Simulation summary

Within DFT (r2SCAN), a (010)-oriented orthorhombic Y2Mo3O12 surface in #60 (terminated by 2 O over 2 O, Mo and 2 Mo) is found to have an outer atoms move out from slab middle (O) of -0.01 Å.
a (010)-oriented C7H5LaO7S surface in #2 (terminated by O over 2 H) was studied in r2SCAN+rVV10, where its outer atoms move out from slab middle (O) equals -0.20 Å.
The (11-20) surface of SrTiO3 in R-3c (ending in 2 O over O) was studied in DFT (r2SCAN), where its outer atoms move out from slab middle (O) equals -0.28 Å.
The (010) surface of SnS in P212121 (ending in half a plane of Sn over Sn) was studied in r2SCAN+rVV10, where its outer atoms move out from slab middle (Sn) equals -0.13 Å.
Within r2SCAN+rVV10, a (100)-oriented Cu2ZnSnTe2Se2 surface in #5 (terminated by half a plane of Cu over TeSe) is found to have an outer atoms move out from slab middle (Cu) of -1.20 Å.
a (110)-oriented cubic perovskite BaMoO3 surface (terminated by half a plane of O over BaMoO) was studied in DFT (r2SCAN), where its outer atoms move out from slab middle (O) equals -0.17 Å.
Within DFT (r2SCAN), the (100) surface of ZnSeO3 in Pbca (ending in O over Se) is found to have an outer atoms move out from slab middle (O) of 0.00 Å.
Within DFT (r2SCAN), a (210)-oriented cubic SrHfO3 surface (terminated by half a plane of SrO over HfO2) is found to have an outer atoms move out from slab middle (Sr) of -0.45 Å and an outer atoms move out from slab middle (O) of -0.25 Å.
a (001)-oriented Zr2Sn surface in #62 (terminated by Zr over Sn) was studied in DFT (r2SCAN), where its outer atoms move out from slab middle (Zr) equals -0.29 Å.
a (10-14)-oriented Gd2CCl surface in #166 (terminated by Gd over CCl) was studied in DFT (r2SCAN), where its outer atoms move out from slab middle (Gd) equals -0.03 Å.
Within DFT (r2SCAN), the (31-2) surface of Fe5Ni7 in C2/m (ending in Fe5Ni7 over Fe5Ni7) is found to have an outer atoms move out from slab middle (Fe) of -0.04 Å and an outer atoms move out from slab middle (Ni) of -0.02 Å.
Within DFT (r2SCAN), a (20-1)-oriented CaBi2O4 surface in #12 (terminated by BiO over O) is found to have an outer atoms move out from slab middle (Bi) of -0.16 Å and an outer atoms move out from slab middle (O) of -0.16 Å.
Within DFT (r2SCAN), the (20-1) surface of Gd2CoGe2 in C2/m (ending in Gd over GdGe) is found to have an outer atoms move out from slab middle (Gd) of -0.11 Å.
a (0001)-oriented Co2AuGe4 surface in #166 (terminated by Ge over Co) was studied in DFT (r2SCAN), where its outer atoms move out from slab middle (Ge) equals -0.13 Å.
Within DFT (r2SCAN), a (001)-oriented Ce2WC2 surface in #136 (terminated by 2 Ce over C) is found to have an outer atoms move out from slab middle (Ce) of 0.09 Å.
Within r2SCAN+rVV10, a (010)-oriented BaCaSiS4 surface in #11 (terminated by half a plane of S over BaCaSiS2) is found to have an outer atoms move out from slab middle (S) of -0.15 Å.
a (010)-oriented Sr2ZnHfS5 surface in #36 (terminated by half a plane of S over Zn, S, Sr, Sr, S, S and Hf) was studied in DFT (r2SCAN), where its outer atoms move out from slab middle (S) equals 0.01 Å.
Within r2SCAN+U, a (2-1-14)-oriented MnInGaF6 surface in #149 (terminated by F over MnInGaF4) is found to have an outer atoms move out from slab middle (F) of -0.02 Å.
a (10-11)-oriented MAX-phase Ta2GaC surface (terminated by half a plane of C over Ga) was studied in DFT (r2SCAN), where its outer atoms move out from slab middle (C) equals -0.17 Å.
The (2-1-11) surface of Na14Mn2O9 in P-3 (ending in Na over Na and Na3Mn) was studied in r2SCAN+U, where its outer atoms move out from slab middle (Na) equals -0.03 Å.
a (101)-oriented Nb4N5 surface in #87 (terminated by N over Nb) was studied in DFT (r2SCAN), where its outer atoms move out from slab middle (N) equals -0.11 Å.
a (100)-oriented melilite-type Ba2ZnGe2O7 surface (terminated by O over Ba) was studied in DFT (r2SCAN), where its outer atoms move out from slab middle (O) equals -0.14 Å.
a (11-20)-oriented ordered HgSe0.5S0.5 surface in #156 (terminated by Hg2SeS over Hg2SeS) was studied in r2SCAN+rVV10, where its outer atoms move out from slab middle (Hg) equals -0.19 Å, its outer atoms move out from slab middle (S) equals -0.13 Å and its outer atoms move out from slab middle (Se) equals 0.16 Å.
a (100)-oriented CrV3O9 surface in #15 (terminated by half a plane of Cr over O) was studied in r2SCAN+U, where its outer atoms move out from slab middle (Cr) equals -0.73 Å.